1. Ca2Hg5In (Amm2), (001) surface: r2SCAN meta-GGA r2SCAN-calculated energy of nondissociative adsorption of CO2 -0.67 eV